Calculated properties

When the gas-phase reaction PbF2 → PbF + F is calculated with a collision-limit estimate on PBE0-D3(BJ) (remark: not checked against measurements; spin-orbit coupling is treated only roughly), the log10 k∞ (s⁻¹), upper bound, 200 °C is -30.3, the log10 k∞ (s⁻¹), upper bound, 300 °C is -22.2 and the log10 k∞ (s⁻¹), upper bound, 400 °C is -16.5.

We ran r²SCAN on the H_i-N_Se associate in 2H-tungsten diselenide (2H, expt. lattice, 0 charge state) (remark: such values missed their lab check, which had only other elements) and found that its initial-state EB(defective) − EB(pristine) for W 4f, averaged over 3 atoms 2.4 Å from the defect center is 0.10 eV, its initial-state EB(defective) − EB(pristine) for Se 3d, averaged over 6 atoms 3.2 Å from the defect center is -0.04 eV, its Se 3d initial-state CLS (binding-energy scale, perfect-crystal reference) of one atom at a distance of 3.3 Å from the defect centre is -0.01 eV, its initial-state EB(defective) − EB(pristine) for Se 3d, averaged over 3 atoms 3.8 Å from the defect center is 0.02 eV and its W 4f initial-state CLS (binding-energy scale, perfect-crystal reference) of one atom at a distance of 4.1 Å from the defect centre is -0.02 eV.

When a freestanding (-101)-oriented monoclinic Hf0.5Zr0.5O2 (P21/c) thin film with a thickness of 8 cation layers (1 H2O adsorbed on each side of the slab per 35 Å² cell, alternating Hf and Zr cation planes) is calculated with one-shot HSE06 on r2SCAN+rVV10 orbitals and geometries (remark: not checked against measurements), the excess energy over the bulk monoclinic (P21/c) polymorph and free H2O molecules at 0 K is 167.1 meV per cation.

We ran rev-vdW-DF2 on the band of the O-H stretch of weakly hydrogen-bonded OH bonded to Si (one mode per cell) at the reacting site before the step O-H* + HfCl4 → O-HfCl3* + HCl on amorphous SiO2 with 4.1 OH/nm² (A_cell = 1.5 nm²) (remark: not checked against measurements; one small patch, and a learned potential made the glass) and found that its surface-normal component of the infrared intensity per cell is 11 km/mol.

We ran RPBE//r2SCAN+rVV10 on the reaction Hf(PMe3)2* + 4 F* → Hf vacancy + HfF4(PMe3)2(g) at a top Hf atom (originally bonded to 5 F and 1 O) on amorphous HfO2 with 6.7 F/nm² (A = 1.19 nm² per surface cell) (remark: not checked against measurements; a state may be metastable; crowded by its periodic images; one patch of a glass that a learned potential made; the surface is metastable, as it has a lower form) and found that its desorption energy of the volatile etch product is 0.90 eV.

We ran r²SCAN on Cl solute in the Σ19 (331)/[1-10] symmetrical tilt grain boundary of fcc Cu (1 solute atom per 1.11 nm²) (remark: this method missed its lab check) and found that its E_seg,min (from a bulk Cu substitutional site, negative if bound) is -1.02 eV.

When a pair of neutral He and Mn atoms in vacuum (lowest state found, positive when the dipole vector (− to +) points toward Mn) is calculated with scalar-relativistic r2SCAN, the dipole at 0.05 Å internuclear separation is 0.68 D, the dipole at 0.07 Å internuclear separation is 0.85 D, the dipole at 0.1 Å internuclear separation is 0.63 D, the dipole at 0.125 Å internuclear separation is 0.55 D, the dipole at 0.15 Å internuclear separation is 0.50 D and the dipole at 0.2 Å internuclear separation is 0.46 D.

When interstitial H in BN (F-43m) (charge +1) is calculated with HSE (remark: from a small supercell, whose images affect the defect strongly; rough, as an atom is too loosely held to be harmonic), the k_stretch(H–N) for the nearest N is 37.3 eV/Å², the k_stretch(H–B) for the nearest B is 6.6 eV/Å², the H–N stretching force constant for the 2nd nearest N atom is 2.2 eV/Å² and the H–B stretching force constant for the 2nd to 3rd nearest B atoms is 4.0 eV/Å².

We ran r²SCAN on 4H-SiC (P63mc) with Al on 6.25% of the Si sites (3.0×10²¹ cm⁻³) (periodic array of neutral dopants, site beside 4 C (hexagonal), at the undoped r2SCAN lattice, site symmetry 3m, no spin-orbit coupling) (remark: not checked against measurements; another form is close in energy, and other methods may prefer it) and found that its E_VBM − EF (pristine host, rigid bands, equal hole concentration) is 0.334 eV and its density of states at the Fermi energy for a rigid-band model of the pristine host with equal hole density is 1.4e+22 per eV per cm³.

We ran HISS on hydrogen interstitial (H_i) in a-In-Ga-Zn-O with In:Ga:Zn = 10:1:1 (model 2 (177 atoms/cell)) (remark: a learned potential made the glass; not checked against measurements) and found that its (+1/-1) transition level below the conduction band minimum (most stable site for each charge state, hydride only for charge -1) is -0.89 eV and its depth of the thermodynamic transition level ε(+1/-1) below the CBM, using the most stable site for each charge is -0.89 eV.

When a free-standing (0001) film of 6 cation layers cut from layered hexagonal (P63/mmc) AlN (clean slab, indexed to a 3.3 × 3.3 × 4.1 Å bulk cell) is calculated with HSE06 on r2SCAN+rVV10 geometries (remark: not checked against measurements; the k-mesh can miss a band edge), the ionisation energy I (mean of top and bottom faces) is 6.02 eV, the χ (mean of both faces) is 1.39 eV and the calculated electronic band gap (counting any surface states) is 4.63 eV.

When the reaction Ru(acac)3(g) + [Al(N(CH3)2)3]2(g) → Ru(s) + 2 Al(N(CH3)2)2(acac)(g) + Hacac(g) + 2 CH3NCH2(g) + 1/2 H2(g) (Hacac: acetylacetone (enol), acac: acetylacetonate) is calculated with optB88-vdW//rev-vdW-DF2 (remark: this method missed its lab check, putting depositions too far uphill), the ΔE_elec of reaction is 0.33 eV, the thermodynamic driving force as ΔG of reaction at 200 °C, each gas at 1 bar is -3.02 eV, the thermodynamic driving force as ΔG of reaction at 300 °C, each gas at 1 bar is -3.63 eV and the thermodynamic driving force as ΔG of reaction at 400 °C, each gas at 1 bar is -4.25 eV.

We ran PBEsol on r2SCAN+rVV10 geometries on TiO2 (anatase, 16 f.u.) with 1 of the Ti sites occupied by Sr and 1 of the O sites vacant (stress-free Pm cell, most stable ordering found, in the frame of the ideal anatase cell with a ≤ b) (remark: this method missed its lab check) and found that its optical dielectric constant along the a axis is 6.25, its ε^∞_bb is 6.03 and its high-frequency dielectric constant along c is 5.74.

When a Cl atom (bonded to Al and 2 Ru of the surface; one of 2 alike) of reacted WCl5 (split into Cl3W (on Al and Ru) and 2 × Cl (on Al and Ru)) on pristine RuAl (110) facet (coverage = 1.00/nm2) is calculated with r2SCAN ΔSCF on r2SCAN+rVV10 geometries (remark: its lab check passed, but had no case like this; other products may be lower), the Cl 2p3/2 BE (vs. EF, one-point calibration to experiment) is 198.88 eV.

We ran RPBE//rev-vdW-DF2 on the elementary step SiH3F* → SiH3* + F* on Si-terminated MoSi2(10-11) (hexagonal phase) and found that its saddle-point energy with respect to the gaseous reactant is 1.08 eV.

When tetragonal P42/nmc HfO2 with Fe substituting 12.5% of the cation sites and charge-compensating vacancies on 3.12% of the O sites (stress-free, Hf28Fe4O62 SQS supercell, one configuration) is calculated with HSE06 on r2SCAN+rVV10 geometries (remark: not checked against measurements; the tetragonal cell is distorted, and is tetragonal only on average), the highest occupied state relative to that of the ferroelectric Pca2_1 phase (anion alignment) is 0.02 eV and the conduction band edge relative to that of the polar Pca21 phase, with levels aligned at the anions is 0.03 eV.